Calculated properties

- F6 Ga1 K2 Li1 (Fm-3m), at a pressure of 2.5 GPa: GLLB-SC (remark: doubtful) hole effective mass (harmonic mean over directions) 1.638 m_0
- Ag2 B2 S2 Se1 Te1 (C2): SCAN+rVV10 hole effective mass (harmonic mean over directions) 0.524 m_0
- Br4 C4 S3 (P-1), (010) biaxial strain, ε∥ = +1.5%, ε⊥ = 0: r²SCAN+D3(BJ) (remark: doubtful) hole effective mass (harmonic mean over directions) 2.977 m_0
- Pt1 S3 Se1 Zr1 (Pm): r²SCAN+rVV10 hole effective mass (harmonic mean over directions) 1.005 m_0, median of the optical transition energies 3.451 eV
- Br2 I2 Pb1 Rb2 (I4/mmm): AM05 hole effective mass (harmonic mean over directions) 0.333 m_0
- Al2 Ba1 O6 Ti1 (R32): WC hole effective mass (harmonic mean over directions) 1.008 m_0
- NaLiSc2S4 (P3m1): MN15-L hole effective mass (harmonic mean over directions) 0.592 m_0
- As2 Ca2 Ge1 (Cmc2_1): r2SCAN hole effective mass (harmonic mean over directions) 0.247 m_0